Relaxed structures from a DFT study of an As vacancy near the interface of Al2O3 on In0.5Ga0.5As(110)

They can include metastable forms and reference structures, such as a clean host or a free molecule. Learned potentials proposed many of the starting structures, and made any amorphous part.

A periodic cell (Al120As107Ga60H8In48O180, charge -2, net moment 1 μB), relaxed in HSE06:
523
Lattice="11.849 12.4576 0 -11.849 12.4576 0 0.4713 -0.3127 30.4117" pbc="T T T"
As 1.583 4.108 0.215
As 1.585 8.214 0.22
As -4.502 8.254 0.175
As 7.34 8.254 0.186
As 1.596 16.563 0.187
As 1.579 20.668 0.218
As -10.26 12.411 0.339
As 1.593 12.41 0.334
As -4.063 16.598 0.447
As 7.793 16.602 0.438
Ga 3.042 6.162 0.527
Ga 3.045 18.623 0.513
Ga -2.794 14.364 0.642
Ga 9.059 14.372 0.645
Ga -2.957 6.45 0.658
Ga -2.922 10.031 0.707
Ga 8.924 10.029 0.717
Ga -2.968 18.905 0.665
As -4.128 12.28 0.833
As 7.729 12.282 0.831
Ga -9.162 10.273 0.868
Ga 2.69 10.274 0.876
Ga -9.16 14.528 0.931
Ga 2.699 14.525 0.911
H -3.318 12.291 2.115
H 8.543 12.296 2.111
In 0.184 4.111 2.436
In 0.178 16.566 2.395
In -5.814 8.191 2.465
In 0.233 8.205 2.469
In 6.029 8.186 2.478
In 0.124 12.34 2.514
In -5.783 16.6 2.509
In 6.081 16.603 2.504
In 0.23 20.656 2.467
In 0.126 24.795 2.525
As 4.394 6.147 2.613
As -1.446 6.185 2.58
As -7.477 10.229 2.644
As 4.377 10.233 2.649
As -1.405 14.468 2.648
As 4.425 14.55 2.642
As -1.453 18.637 2.582
As 4.404 18.605 2.595
As -1.4 2.011 2.651
As -1.446 10.227 2.652
In -6.049 12.376 2.706
In 5.814 12.373 2.704
As -7.441 14.551 2.669
As -1.444 22.679 2.658
As -4.276 8.209 4.603
As 7.568 8.204 4.615
As 1.673 12.365 4.643
As -4.256 16.526 4.638
As 1.642 16.541 4.607
As 7.611 16.529 4.63
As 1.684 20.641 4.646
As 1.63 4.087 4.662
Ga 3.07 6.119 4.7
Ga -2.863 6.155 4.651
As 1.681 8.192 4.652
Ga -8.831 10.273 4.733
Ga -2.915 10.283 4.67
Ga 3.023 10.271 4.736
Ga 8.94 10.272 4.677
As -10.184 12.361 4.66
As -4.316 12.369 4.693
As 7.55 12.364 4.688
Ga -2.91 14.44 4.664
Ga 8.956 14.44 4.669
Ga 3.018 14.474 4.715
Ga -2.876 18.605 4.654
Ga 3.08 18.576 4.676
Ga -8.845 14.478 4.753
As -1.534 1.968 6.739
As -1.538 6.133 6.736
In -5.862 8.203 6.708
In 0.045 8.214 6.704
In 5.985 8.182 6.724
As -1.557 10.298 6.729
In 11.909 12.35 6.742
In 0.051 12.365 6.707
As -1.559 14.431 6.741
In -5.866 16.505 6.732
In 0.043 16.507 6.693
In 6.015 16.507 6.731
As -1.555 18.579 6.743
As 4.407 18.573 6.746
In 0.043 20.653 6.692
As -1.552 22.734 6.738
In 0.054 4.055 6.783
As 4.383 6.114 6.776
As -7.454 10.282 6.772
As 4.405 10.275 6.775
In -5.887 12.382 6.807
In 5.989 12.361 6.801
As 4.393 14.443 6.774
As -7.496 14.451 6.826
Ga -2.902 6.126 8.819
Ga 2.977 6.09 8.83
As -4.277 8.202 8.785
As 1.618 8.19 8.789
As 7.535 8.171 8.832
Ga -8.852 10.269 8.831
Ga -2.949 10.303 8.796
Ga 2.998 10.252 8.825
Ga 8.915 10.253 8.81
As -10.224 12.343 8.835
As 1.639 12.344 8.788
Ga -2.945 14.426 8.824
Ga 2.995 14.429 8.839
Ga 8.979 14.422 8.84
As -4.326 16.491 8.847
As 1.618 16.498 8.794
As 7.595 16.49 8.815
Ga -2.943 18.56 8.822
Ga 3 18.57 8.789
As 1.628 20.647 8.773
As 1.566 4.05 8.935
As -4.336 12.375 8.899
As 7.583 12.354 8.863
Ga -8.889 14.451 8.92
As -1.592 10.277 10.844
As 4.405 18.55 10.814
As -1.518 1.998 10.911
As -1.58 6.111 10.9
As 4.23 6.06 10.94
In 5.885 8.099 10.907
In -5.861 8.175 10.874
In 0.01 8.198 10.871
As -7.453 10.247 10.869
As 4.403 10.254 10.863
In 0.028 12.335 10.854
In 5.969 12.35 10.936
In 11.894 12.347 10.94
As -1.573 14.412 10.889
As 4.369 14.416 10.907
In -5.999 16.46 10.905
In 0.032 16.479 10.893
In 5.993 16.469 10.896
As -1.563 18.558 10.886
In 0.029 20.651 10.853
As -1.576 22.728 10.861
In -5.999 12.422 10.978
As -7.661 14.447 11.07
In 0.12 4.107 11.211
As 1.632 8.258 12.912
Ga -3.048 10.282 12.855
Ga 3.082 10.251 12.947
Ga 8.804 10.279 12.862
As 1.706 12.314 12.885
Ga -2.99 14.392 12.944
As 1.684 16.476 12.942
Ga -3.005 18.511 12.918
Ga 3.044 18.536 12.861
As 1.676 20.59 12.882
Ga 2.67 5.998 12.962
Ga -2.922 6.075 13.006
As -4.323 8.141 12.983
As 7.505 8.147 12.963
Ga -8.766 10.183 12.962
As -10.172 12.185 12.989
As -4.395 12.35 13.04
Ga 3.028 14.398 13.006
Ga 8.968 14.393 12.992
As -4.381 16.458 12.976
As 7.513 16.453 13.016
As 7.488 12.373 13.056
Ga -9.072 14.41 13.267
In 0.984 3.854 14.165
As -1.198 2.17 14.796
In -0.152 8.09 14.811
As -1.65 10.205 14.834
In -0.057 12.242 14.769
In -0.074 20.635 14.811
As -1.646 22.678 14.837
As -1.347 5.791 14.866
As 4.266 6.083 14.914
In 11.764 12.294 14.91
As -1.446 14.411 14.898
As -1.566 18.503 14.928
In 0.097 16.488 15.007
As 4.291 18.528 14.986
In -5.886 8.109 15.102
In 5.926 8.097 15.071
As -7.387 10.237 15.053
As 4.447 10.262 15.052
In 5.879 16.429 15.108
In -6 16.454 15.08
As -7.413 14.293 15.182
As 4.321 14.321 15.184
In -5.671 12.33 15.391
In 6.166 12.346 15.383
Ga 2.531 6.278 16.653
Ga 2.499 18.805 16.679
Ga 2.71 9.844 16.752
Ga -9.134 9.958 16.767
Ga -2.77 6.018 16.886
Ga 8.948 10.253 16.936
As -4.046 16.301 16.899
As 7.853 16.328 16.9
Ga -2.912 10.235 16.953
As 1.518 12.129 16.954
As -10.238 12.223 16.96
Ga -9.043 14.415 17.014
Ga 9.551 14.406 17.006
Ga -2.918 18.472 16.988
As 1.409 4.103 17.057
As 1.029 8.133 17.068
Ga -2.473 14.269 17.126
Ga 2.678 14.422 17.054
As 1.026 20.661 17.091
As -4.234 8.035 17.169
As 7.549 8.071 17.18
As 1.356 16.596 17.328
As 7.912 12.493 17.387
As -4.042 12.391 17.462
O 3.534 6.656 18.248
H -8.377 9.485 18.206
H 3.48 9.486 18.204
O -1.402 9.99 18.226
H -4.746 16.297 18.238
H 7.243 16.292 18.288
O 3.526 19.117 18.255
O -1.476 22.435 18.293
O -1.154 2.747 18.369
O -1.28 15.099 18.433
Al -0.379 11.39 18.538
O -1.901 5.542 18.768
O -1.957 17.93 18.799
Al -0.599 4.352 18.899
O -8.437 13.917 18.895
O 3.415 13.924 18.869
Al -0.708 16.697 18.95
O -1.272 12.715 19.071
O 10.459 12.881 19.123
O -6.849 16.565 19.108
O 5.001 16.589 19.088
Al 11.051 11.329 19.198
Al -9.722 12.607 19.293
Al 2.2 12.573 19.329
Al 3.825 5.359 19.37
Al 3.889 7.989 19.369
Al 3.834 17.841 19.397
Al 3.886 20.475 19.36
Al -4.711 8.535 19.612
Al 7.089 8.476 19.625
O -6.56 9.113 19.575
O 5.285 9.1 19.586
O -3.744 9.987 19.587
O 8.101 9.899 19.696
O 0.923 11.147 19.707
Al -2.06 21.576 19.746
Al -2 9.27 19.754
O -3.032 20.132 19.849
O 0.839 23.636 19.78
Al -0.701 1.805 19.907
O -2.97 7.783 19.877
Al -0.702 14.113 19.908
Al 4.052 15.201 19.943
Al -7.815 15.185 19.95
O -5.553 11.627 20.065
O 6.338 11.63 20.051
O 1.113 1.383 20.234
O 2.816 4.135 20.19
Al -2.801 6.123 20.186
O -8.579 11.299 20.213
O 3.314 11.293 20.233
O 1.141 13.801 20.231
O 2.833 16.599 20.2
Al -2.829 18.497 20.235
O 2.369 8.392 20.34
Al 6.276 16.556 20.33
O 2.344 20.871 20.325
O 0.793 5.778 20.424
O 4.599 6.622 20.381
Al 4.967 10.645 20.383
Al -6.918 10.654 20.377
O -5.888 14.802 20.419
O 5.964 14.824 20.393
Al -5.602 16.522 20.371
O 4.585 19.112 20.392
O -4.464 5.471 20.467
O -4.482 17.874 20.516
O 0.819 18.257 20.48
O -0.888 3.626 20.62
Al 1.984 10.108 20.558
Al 1.968 22.59 20.55
O -0.464 8.604 20.687
Al 6.374 13.198 20.742
O -0.89 16.05 20.652
O -0.528 21.011 20.706
O 10.112 10.738 20.779
Al -3.604 11.225 20.782
Al 8.176 11.246 20.753
Al -5.476 13.174 20.759
Al 0.864 7.447 20.889
O -1.855 10.666 20.945
Al 0.872 19.916 20.925
O -3.748 13.028 21.102
O 8.093 13.034 21.113
O -5.072 8.017 21.386
O 6.772 7.982 21.404
Al 1.702 4.67 21.45
Al -5.904 6.425 21.522
Al 5.93 6.393 21.544
Al 1.719 17.133 21.466
O -8.283 14.63 21.637
O 3.576 14.625 21.62
O -1.142 13.671 21.679
O 10.707 13.724 21.696
Al 1.877 14.286 21.748
Al 1.869 1.826 21.75
O -1.962 5.976 21.809
O 5.46 17.061 21.838
O -1.964 18.411 21.838
O -6.42 17.036 21.867
Al -0.621 9.984 21.986
Al -0.617 22.428 21.977
O -6.852 10.237 22.149
O 5.051 10.231 22.142
O -6.542 12.921 22.094
O 5.301 12.913 22.062
Al -1.568 4.244 22.151
O 1.261 10.023 22.166
Al -2.791 13.904 22.227
Al 9.055 13.926 22.226
Al -1.549 16.681 22.178
O 1.243 22.443 22.161
O -4.115 10.55 22.41
O 7.801 10.538 22.395
O 1.165 3.247 22.474
O 1.175 15.704 22.475
Al -5.367 9.295 22.552
Al 6.526 9.282 22.559
O -3.032 15.643 22.592
O 8.793 15.663 22.577
O 2.651 5.472 22.708
O 0.622 7.132 22.717
O 2.667 17.933 22.724
O 0.625 19.618 22.752
O -10.408 13.004 22.931
O 1.459 13.011 22.933
Al 4.85 14.474 22.945
Al -1.169 7.193 22.965
Al -0.333 12.907 23.042
Al 11.499 12.916 23.04
Al -7.005 14.482 22.951
Al -1.168 19.647 22.977
O 5.195 6.655 23.12
O 5.208 19.129 23.108
O -1.348 8.911 23.228
Al 4.812 11.664 23.25
O -1.393 21.374 23.196
Al 4.342 5.079 23.304
O -0.731 11.282 23.342
O 11.082 11.278 23.294
Al -7.043 11.674 23.268
Al 4.374 17.546 23.295
O -0.68 4.415 23.664
Al 2 9.708 23.727
O -2.875 12.939 23.711
O 8.978 12.95 23.705
O -0.657 16.883 23.681
Al 1.995 22.159 23.724
O 2.926 8.228 23.846
O 6.498 14.496 23.849
Al 1.994 6.663 23.894
Al -3.862 11.427 23.946
Al 8 11.44 23.939
O -5.347 14.516 23.857
Al 2.008 19.12 23.912
O 2.932 20.689 23.86
O -7.537 15.919 24.011
O 4.32 15.92 23.992
O -8.647 10.976 24.133
O 3.232 10.96 24.131
O 4.129 13.248 24.121
O -7.737 13.262 24.133
Al -4.171 15.831 24.079
Al 7.658 15.827 24.075
Al 0.501 3.03 24.246
O -5.676 8.769 24.188
O 6.192 8.755 24.185
O -5.554 11.775 24.241
O 6.305 11.762 24.205
O -0.625 14.063 24.337
Al 0.514 15.491 24.257
O -0.628 1.593 24.355
Al 4.563 7.684 24.388
Al 4.572 20.145 24.39
Al -9.472 13.036 24.455
Al 2.392 13.049 24.456
O -1.705 6.715 24.58
Al -1.081 10.077 24.612
O 6.944 17.25 24.641
O -4.866 17.263 24.639
O -1.686 19.189 24.599
Al -1.097 22.538 24.596
O 2.085 2.263 24.927
O 3.643 6.06 24.89
O 0.75 9.726 24.94
O 2.103 14.731 24.924
O 3.667 18.52 24.894
O 0.729 22.187 24.921
O -2.943 10.337 24.964
O 8.904 10.339 24.956
Al -0.585 5.364 25.212
Al 6.093 13.244 25.22
Al -5.724 13.281 25.215
Al -2.284 13.792 25.21
Al 9.558 13.797 25.21
Al -0.571 17.825 25.232
O -2.97 15.431 25.335
O 8.866 15.433 25.328
O 0.94 6.422 25.372
O 0.956 18.877 25.39
Al -8.129 15.261 25.527
Al 3.731 15.289 25.525
O 0.267 3.871 25.808
O 0.279 16.327 25.824
Al -5.263 8.53 25.902
Al 6.59 8.524 25.901
O 7.765 13.009 25.947
Al -8.537 11.048 25.977
Al 3.337 11.056 25.972
O -9.78 12.304 26.031
O 2.09 12.31 26.026
O -4.072 13.026 25.958
O -4.289 7.032 26.058
Al -2.538 7.049 26.12
O -6.989 8.182 26.124
O 4.859 8.19 26.112
O -4.284 19.489 26.073
Al -2.533 19.509 26.134
O -6.936 11.386 26.335
O 4.941 11.44 26.314
O -6.803 14.276 26.306
O 5.041 14.288 26.3
Al -4.962 17.791 26.277
Al 6.879 17.796 26.277
O -1.041 10.326 26.393
O -1.048 22.788 26.376
Al 3.816 5.633 26.616
Al 3.824 18.104 26.625
O 3.025 4.005 26.698
O -1.604 5.675 26.729
O 3.028 16.477 26.7
O -1.602 18.131 26.739
O 2.553 9.74 26.84
Al 0.69 9.963 26.78
Al -2.835 10.118 26.779
Al 9.014 10.123 26.776
O 2.532 22.183 26.836
Al 0.675 22.419 26.774
O -4.675 9.83 26.93
O 7.175 9.836 26.917
O -1.705 13.924 26.86
O 10.125 13.924 26.863
O 5.405 5.455 27.059
Al 1.216 6.834 27.117
Al -2.826 15.527 27.145
Al 9.016 15.537 27.139
O 5.408 17.91 27.08
Al 1.217 19.296 27.135
Al 1.347 3.688 27.191
Al 1.356 16.152 27.212
O -2.366 8.38 27.258
O -2.369 20.846 27.267
O 2.933 6.985 27.414
O 2.933 19.445 27.426
Al 3.779 8.587 27.498
O -4.09 16.774 27.469
O 7.761 16.787 27.466
Al 3.775 21.047 27.502
O 0.337 8.287 27.582
O 0.325 20.746 27.584
Al -6.077 10.722 27.696
Al 5.783 10.74 27.681
Al -3.911 12.823 27.715
Al 7.945 12.831 27.706
O 0.963 2.013 27.802
Al -10.075 12.815 27.794
Al 1.788 12.815 27.792
O 0.975 14.469 27.806
O 0.783 5.279 27.921
O 0.532 11.493 27.949
O 0.781 17.742 27.936
O -2.749 11.5 27.956
O 9.101 11.502 27.956
Al 4.981 13.68 28.049
O 0.519 23.947 27.953
Al -6.873 13.67 28.052
Al -0.742 1.892 28.242
Al -0.731 14.346 28.244
O -1.424 3.541 28.306
Al -0.954 5.235 28.32
O -5.546 12.343 28.267
O 6.311 12.354 28.268
O -8.449 13.039 28.25
O 3.413 13.033 28.254
O -3.758 14.464 28.275
O 8.079 14.474 28.263
O -1.419 15.994 28.314
Al -0.955 17.69 28.331
O -7.067 9.554 28.506
O 4.792 9.568 28.48
Al -1.16 8.264 28.602
Al -1.166 20.723 28.612
Al -1.101 11.502 28.761
Al 10.742 11.504 28.775
Al -4.871 15.782 28.833
Al 6.974 15.796 28.828
O -6.387 15.033 28.975
O 5.458 15.045 28.973
O -1.323 6.616 29.33
O -1.33 19.073 29.337
O -1.266 9.829 29.466
O -1.14 13.186 29.488
O 10.704 13.192 29.49
O -1.271 22.288 29.476
H 4.576 5.847 29.777
H 4.579 18.314 29.764
